[r²SCAN molecular dynamics] AlN(10-10) fully terminated with OH on the top Al atoms and H on the top N atoms, one per atom, recoil ejection of NH from the surface, 0.93 nm² cell, 0 K, initial velocity along the outward normal given to the whole NH unit, which is anchored by 3 N-Al bonds and whose N sits 2.25 Å below the top atom (remark: not checked against measurements): kinetic energy left in the outward centre-of-mass motion of NH once free of the surface, estimated for a recoil of 10.84 eV = 0.26 eV, kinetic energy left in the outward centre-of-mass motion of NH once free of the surface, estimated for a recoil of 11.47 eV = 1.28 eV
[rev-vdW-DF2] the reaction Rh(acac)(CO)2* → Rh(acac)(CO)* + CO* on Rh(111) precovered with 5.1 C2H5 per nm², 1.57 nm² cell, acac: acetylacetonate: stretched Rh-C bond length in the TS geometry (bond breaking) = 2.58 Å, absolute value of the transition-state imaginary frequency, frozen slab = 226 cm⁻¹, net adsorbate charge at the transition state from Bader analysis = -0.50 e, ΔZPE‡ (forward) = -0.02 eV
[HSE06 ΔSCF] Si4O5N2/Si(001) interface, O atom (bonded to 2 Si at 1.59 to 1.66 Å with an angle of 149°; 2.7 Å from the defect's centre; 0.7 Å into the amorphous Si4O5N2 from the interface) at a regular Si-Si bond with added F (charge -1; 1.0 Å into the Si from the interface) in a stack (remark: atoms' shifts narrowly missed their lab check; one small model of the interface; atoms move off their sites; a bond of the stack has broken): O 1s XPS peak shift toward higher binding energy from the average position inside the amorphous Si4O5N2 before the defect is introduced = -1.74 eV
[r²SCAN with HSE06 band edges] sphalerite (zinc sulfide), silicon interstitial defect (remark: a lower state may be missing; such peaks were too low in GaN): emission peak energy for radiative hole capture in charge state 0 = 1.02 eV
[PBEsol] Al-site Mn at the commensurate Al3Sc(111)/TaN(0001) heterointerface, with TaN in the WC structure type and N-terminated, A = 0.87 nm² per solute, coincidence lattice of 1:4 surface meshes, azimuthal rotation 0°, TaN strained by -1.6% and -1.6% (remark: the same calculation in r2SCAN missed its lab check; an idealized interface, with no sites tried inside the TaN; the conductor would break within itself first; the fracture surfaces are metastable): ΔW_sep per solute atom (Rice-Wang), solute on the TaN fracture surface, negative for embrittlement = -0.49 eV
[HSE06+D3(BJ)//r²SCAN+rVV10] W_6/β-Si3N4(0001) (bare surface), minimum-energy configuration found, non-reacted with the surface (remark: the same calculation in r2SCAN+rVV10 missed its lab check; the intact adatom is only metastable; rests on an intact structure that is metastable against reacting with the surface; the program warned about an electronic state; the surface is metastable, as it has a lower form): average adatom–adatom binding energy per atom of the cluster, isolated-adatom reference (positive = attractive) = -0.34 eV
[r²SCAN on HSE06 geometries] silicon-I, chromium-indium pair (Cr(i)–In(Si)), charge 0, spin 5/2, about C3v symmetry, nucleus: Si with 4 Si at 2.35 to 2.36 Å, 4.52 Å from the atom with the most spin, mean of 3 alike (remark: the isotropic part lacks core polarization): A_iso(²⁹Si) = -3.88 MHz, anisotropic HF interaction constant b for ²⁹Si (defined by A∥ = a + 2b) = -0.17 MHz
[r²SCAN on HSE06 geometries] β-Ga2O3 in C2/m, Ca on Ga's site next to Zn on Ga's site, charge -1, spin 1/2, on the Ga site with 4 O at a mean 1.84 Å and the Ga site with 6 O at a mean 2.00 Å, about C1 symmetry, nucleus: Ga with 4 O at 1.83 to 1.87 Å, 3.43 Å from the atom with the most spin (remark: the isotropic part lacks core polarization; in a test radical the isotropic part was over 25% off the all-electron value): Fermi contact term for ⁶⁹Ga = -20.1 MHz, b(⁶⁹Ga) (axial hf term, A∥ = a + 2b) = 0.47 MHz
[r²SCAN] amorphous In-Zn oxide (In:Zn = 2:1), Zn atom (bonded to 4 O; 3.01 Å from the defect) at interstitial H (charge -1; as H on metal; nearest metals In at 1.8 Å, Zn at 2.2 Å, Zn at 2.5 Å, In at 2.7 Å and In at 3.0 Å) (remark: not checked against measurements; a learned potential made the glass; usually not the lowest form at this charge; includes a lasting rearrangement of the glass; without the cell's charged background, about 0.2 eV higher per unit of positive charge; with the core hole its sign may differ): initial-state Zn 1s core-level binding energy shift relative to the Zn average in the defect-free film = 0.03 eV, Zn 1s BE shift (initial state only, same atom, defective minus pristine) = 0.03 eV
[r²SCAN+rVV10] amorphous GeSe2, one HF molecule, at one cell's bottleneck, in a ring of 10 Ge and 10 Se atoms, centred 2.55 Å from the nearest atom of the undisturbed glass, closest contact H to Se 2.11 Å, at the transition state (remark: a learned potential made the glass): Bader charge q_mol of the molecule = -0.12 e, length of the intramolecular bond (r_intra) = 0.967 Å, maximum host-atom displacement = 0.49 Å, ΔE_strain of the amorphous host = 0.19 eV
[HSE06] baddeleyite (zirconia), silicon-carbon pair (Si(Zr)–C(O)), charge-state-specific ground-state geometry (remark: not checked against measurements): relaxation volume ΔV_rel of the +3 charge state, Fermi energy at the valence band edge = 1.3 Å3, relaxation volume in charge state +3 with the Fermi level at the conduction band minimum = -0.5 Å3
[r²SCAN on HSE06 geometries] α-germanium, iron interstitial defect, at the measured lattice, charge +1, spin 3/2, about C3v symmetry, nucleus: Ge with 4 Ge at 2.44 to 2.45 Å, 4.73 Å from the atom with the most spin, mean of 3 alike (remark: the isotropic part lacks core polarization): isotropic ⁷³Ge hyperfine constant = -1.25 MHz, ⁷³Ge anisotropic hf coupling A_aniso (A∥ = A_iso + 2A_aniso) = -0.12 MHz